DFT results

Within HSE06, α-NbO2 in I41/a is found to have a calculated lowest direct bandgap of 1.64 eV and a calculated band gap with SOC of 1.49 eV. Experiment gives NbO2 (I41/a) a band gap of 0.88 eV.

antiperovskite Lu3InN(100) was studied in r2SCAN (remark: on the LuIn side of (100), next to In and Lu), where its dissociation barrier of adsorbed H2 (r2SCAN) equals 0.69 eV, its dissociative adsorption barrier of gas-phase H2 (r2SCAN) equals 0.468 eV, its E_ads(dissociated H2, adjacent fragments, r2SCAN) equals 0.29 eV and its E_TS for H2 dissociation in r2SCAN equals 0.47 eV.

Mg2O(SO4) in C2/m was studied in r²SCAN+rVV10, where its hole polaron level above the VBM equals 2.96 eV and its E_ST (hole) equals 1.33 eV.

Fe2Zn5 in P3m1 was studied in r2SCAN, where its shear modulus of elasticity equals 54 GPa and its Young's modulus E equals 138 GPa.